- Cr2Pd2AgAu3 (Fmmm): r²SCAN cell length a 7.935 Å, b-axis lattice constant 8.074 Å, unit-cell edge length c 8.075 Å, D_calc 13.04 g/cm³, average distance from each atom to its closest neighbor 2.830 Å
- Mg2STe3Zn2 (R3m): r²SCAN CBM effective mass 0.18 mₑ
- BaZrSe3 (barium zirconium selenide) (I4/mcm): PET-MAD-S 1.6 (machine-learned potential) average volume per atom 28.5 Å³/atom
- AsIn4N2Sb (P-4m2), uniaxial strain ε = +0.5% along [100]: r²SCAN average DOS within approximately ±0.2 eV of the Fermi level 0.235 states/eV per atom, strain energy per atom 0.067 meV atom⁻¹, axial stress under uniaxial loading (tensile positive) 0.246 GPa
- VZnCd2Pb3 (C2/m): vdW-DF2 (remark: not the ground state) net magnetization 0.30 μB per atom
- delafossite CoO2Pd (R-3m), uniaxial strain ε = -1% along [0001]: HSE average DOS within approximately ±0.2 eV of the Fermi level 0.075 states/eV per atom, strain energy per atom 1.864 meV atom⁻¹, axial stress under uniaxial loading (tensile positive) -5.889 GPa
- FeIr3 (Pm-3m), uniaxial strain ε = -1.6% along [001]: PBEsol+DMFT largest long-lived d-shell local moment in the paramagnetic state 0.801 μ_B, largest instantaneous d-shell magnetic moment 2.033 μ_B, m*/m_band 1.401
- TiPtSe2Te2 (P3m1): PBEsol+SOC average DOS within approximately ±0.2 eV of the Fermi level 0.414 states/eV per atom
- YbAu2 (P6/mmm): HSE12s (remark: 4f levels left out) computed VBM–CBM gap 0.00 eV
- LaNa2O6Ru (Fm-3m): BEEF-vdW (remark: without LO-TO splitting) highest-frequency Γ mode without LO–TO splitting 770 cm-1
- Ga2TiZn (P4/mmm): HSE average DOS within approximately ±0.2 eV of the Fermi level 0.226 states/eV per atom, mean Fermi velocity ⟨vF⟩ 8.268 10⁵ m/s, shear modulus (VRH average) 75.32 GPa, VRH-averaged elastic modulus E 185.2 GPa, elastic constant C11 219.6 GPa, elastic constant C12 56.89 GPa
- MoTi (C2/m): r²SCAN D_calc 7.488 g/cm³, average distance from each atom to its closest neighbor 2.676 Å, cell length a 9.547 Å, b-axis lattice constant 4.463 Å, unit-cell edge length c 5.443 Å, conventional unit-cell parameter β 124.4 °
- MnCoF6 (R-3): vdW-DF2 (remark: not the ground state) average volume per atom 12.4 Å³/atom
- BiBr4Te2 (P-1): HSE06+D3 computed VBM–CBM gap 1.58 eV
- Ca2O6PtRu (C2/m): mBEEF net magnetization 0.20 μB per atom
- AlCu2Ga5La2 (Amm2): r²SCAN average volume per atom 19.2 Å³/atom